Computed values

[DFT-r2SCAN] orthorhombic-I stannic oxide: bulk modulus = 209 GPa; vs experiment: SnO2 (cassiterite, P42/mnm): bulk modulus 218 GPa (isothermal)
[DFT-r2SCAN] HgPb (P63/mmc): bulk modulus = 40 GPa
[r2SCAN+rVV10] diarsenic trisulfide (No. 185): bulk modulus = 15 GPa; vs experiment: As2S3 (amorphous): bulk modulus 13 GPa (adiabatic)
[r2SCAN+rVV10] HgIn2Se4 (Fd-3m): bulk modulus = 62 GPa
[DFT-r2SCAN] Cs3F6Nb2O6Ta (No. 7): bulk modulus = 56 GPa
[r2SCAN+rVV10] zinc-blende InP (F-43m): bulk modulus = 71 GPa; vs experiment: bulk modulus 71.1 GPa (zincblende, single crystal, 300 K, from measured elastic constants, ultrasonic wave velocities)
[r2SCAN+rVV10] Cs2Ge2O3 (No. 199): bulk modulus = 34 GPa
[DFT-r2SCAN] calcium metaborate (No. 14): bulk modulus = 169 GPa
[DFT-r2SCAN] Cs2K4Pd3C6 (P31m): bulk modulus = 34 GPa
[DFT-r2SCAN] Ru4Si3 (No. 139): bulk modulus = 281 GPa
[DFT-r2SCAN] DyBO3 (R-3c): bulk modulus = 154 GPa
[DFT-r2SCAN] ordered BeTe0.5S0.5 (No. 122): bulk modulus = 75 GPa